Calculated properties

compound & method & remark & Fermi-surface average of v$_{F}$ [10⁵ m/s] \\
\hline
osbornite (titanium mononitride) & PBE & doubtful & 7.024 \\